Computed values

Formula, Space group, Case, Functional, Mean Si–O distance (defect Si to 6 O neighbours) [Å]
rutile tin dioxide, "P42/mnm, No. 136", "point defect Si_{Sn}, q = 0, D2h", HSE06 at r2SCAN's lattice, 1.860